r²SCAN predicts that ScGaAl2 (P4/mmm) has a mean Bader charge (Sc) of 1.29 e, a mean Bader charge (Ga) of -1.13 e and a mean Bader charge (Al) of -0.08 e.
r2SCAN+rVV10 gives SrYAgSe3 (C2/m) a mean Bader charge (Ag) of 0.26 e, a mean Bader charge (Sr) of 1.52 e, a mean Bader charge (Y) of 1.97 e and a mean Bader charge (Se) of -1.25 e.
r²SCAN predicts that barium vanadium sulfide (Cc) has a mean Bader charge (Ba) of 1.55 e, a mean Bader charge (V) of 1.57 e and a mean Bader charge (S) of -1.04 e.
r²SCAN predicts that VNiPt2 (Pmmn) has a mean Bader charge (V) of 1.40 e, a mean Bader charge (Ni) of 0.09 e and a mean Bader charge (Pt) of -0.74 e.
r2SCAN+rVV10 predicts that SrLa3Bi4 (P2/c) has a mean Bader charge (Sr) of 1.39 e, a mean Bader charge (La) of 1.55 e and a mean Bader charge (Bi) of -1.51 e.
r²SCAN predicts that Cu3Ga4Se8 (P-4) has a mean Bader charge (Cu) of 0.46 e, a mean Bader charge (Ga) of 1.05 e and a mean Bader charge (Se) of -0.70 e.
r²SCAN predicts that Ta2MnPd8 (C2/m) has a mean Bader charge (Ta) of 1.56 e, a mean Bader charge (Mn) of 0.93 e and a mean Bader charge (Pd) of -0.51 e.
r²SCAN predicts that LaSc2Cu2Ga2 (R-3m) has a mean Bader charge (La) of 1.50 e, a mean Bader charge (Sc) of 1.38 e, a mean Bader charge (Cu) of -0.86 e and a mean Bader charge (Ga) of -1.28 e.
r²SCAN predicts that Ir5ZnAl4 (P4/mmm) has a mean Bader charge (Ir) of -1.96 e, a mean Bader charge (Zn) of 0.61 e and a mean Bader charge (Al) of 2.29 e.
r2SCAN+rVV10 predicts that Hg2USe2 (C2/m) has a mean Bader charge (Hg) of 0.08 e, a mean Bader charge (U) of 1.90 e and a mean Bader charge (Se) of -1.03 e.
r²SCAN gives Ca2Pd3Sb2 (C2/m) a mean Bader charge (Ca) of 1.40 e, a mean Bader charge (Pd) of -0.66 e and a mean Bader charge (Sb) of -0.41 e.
r²SCAN predicts that V2MoGe6 (C222) has a mean Bader charge (V) of 0.96 e, a mean Bader charge (Mo) of 0.38 e and a mean Bader charge (Ge) of -0.38 e.
r²SCAN gives Y3Zn4Ga4 (Immm) a mean Bader charge (Y) of 1.61 e, a mean Bader charge (Zn) of -0.29 e and a mean Bader charge (Ga) of -0.92 e.
r²SCAN gives Li3Ce2YSe6 (C2/m) a mean Bader charge (Li) of 0.91 e, a mean Bader charge (Ce) of 1.80 e, a mean Bader charge (Y) of 1.96 e and a mean Bader charge (Se) of -1.38 e.
r2SCAN+U predicts that BaCu2(TeO3)2Cl2 (P2_1) has a mean Bader charge (Ba) of 1.67 e, a mean Bader charge (Cu) of 1.21 e, a mean Bader charge (Te) of 2.34 e, a mean Bader charge (Cl) of -0.72 e and a mean Bader charge (O) of -1.22 e.
r²SCAN gives Rh2NiGa (Fm-3m) a mean Bader charge (Rh) of -0.46 e, a mean Bader charge (Ni) of 0.29 e and a mean Bader charge (Ga) of 0.63 e.
r2SCAN+U predicts that AcCoTcO6 (P312) has a mean Bader charge (Co) of 1.56 e, a mean Bader charge (Ac) of 2.43 e, a mean Bader charge (Tc) of 2.52 e and a mean Bader charge (O) of -1.08 e.
r²SCAN gives MgRhPtSn (I-4m2) a mean Bader charge (Mg) of 1.63 e, a mean Bader charge (Rh) of -0.86 e, a mean Bader charge (Pt) of -1.37 e and a mean Bader charge (Sn) of 0.61 e.
r²SCAN predicts that Sr3ReH7 (P6_3/mmc) has a mean Bader charge (Sr) of 1.47 e, a mean Bader charge (Re) of 0.06 e and a mean Bader charge (H) of -0.64 e.
r2SCAN+rVV10 predicts that Tl2AgU2Se6 (C2/m) has a mean Bader charge (Tl) of 0.59 e, a mean Bader charge (Ag) of 0.42 e, a mean Bader charge (U) of 1.97 e and a mean Bader charge (Se) of -0.92 e.
r²SCAN predicts that Ni3Pd13 (Amm2) has a mean Bader charge (Ni) of 0.41 e and a mean Bader charge (Pd) of -0.10 e.
r²SCAN gives NbVW2 (F-43m) a mean Bader charge (Nb) of 0.57 e, a mean Bader charge (V) of 0.69 e and a mean Bader charge (W) of -0.63 e.
r²SCAN gives NiPdAs4 (P2_1/c) a mean Bader charge (Ni) of 0.12 e, a mean Bader charge (Pd) of -0.13 e and a mean Bader charge (As) of 0.00 e.
r2SCAN+rVV10 predicts that Cs3YSc2Te6 (C2/m) has a mean Bader charge (Cs) of 0.75 e, a mean Bader charge (Y) of 1.87 e, a mean Bader charge (Sc) of 1.73 e and a mean Bader charge (Te) of -1.26 e.
r2SCAN+rVV10 predicts that C5H8FNO2 (P2_12_12_1) has a mean Bader charge (C) of 0.55 e, a mean Bader charge (H) of 0.20 e, a mean Bader charge (O) of -1.28 e, a mean Bader charge (N) of -1.10 e and a mean Bader charge (F) of -0.68 e.
r2SCAN+rVV10 gives RbAcS2 (R-3m) a mean Bader charge (Rb) of 0.80 e, a mean Bader charge (Ac) of 2.07 e and a mean Bader charge (S) of -1.43 e.
r²SCAN gives SrHf3As4 (P6_3/mmc) a mean Bader charge (Sr) of 1.37 e, a mean Bader charge (Hf) of 1.78 e and a mean Bader charge (As) of -1.68 e.
r²SCAN gives Na2Mn2OSe2 (I4/mmm) a mean Bader charge (Na) of 0.85 e, a mean Bader charge (Mn) of 1.25 e, a mean Bader charge (O) of -1.43 e and a mean Bader charge (Se) of -1.39 e.
r²SCAN gives La12Cu5Bi (Immm) a mean Bader charge (La) of 0.75 e, a mean Bader charge (Cu) of -1.45 e and a mean Bader charge (Bi) of -1.75 e.
r²SCAN predicts that Sr3Au (Pnma) has a mean Bader charge (Sr) of 0.85 e and a mean Bader charge (Au) of -2.56 e.
r2SCAN+rVV10 predicts that Ca3AlSb3 (Pnma) has a mean Bader charge (Ca) of 1.41 e, a mean Bader charge (Al) of 1.57 e and a mean Bader charge (Sb) of -1.94 e.
r²SCAN gives KAgSO4 (P31c) a mean Bader charge (K) of 0.90 e, a mean Bader charge (Ag) of 0.72 e, a mean Bader charge (S) of 4.04 e and a mean Bader charge (O) of -1.42 e.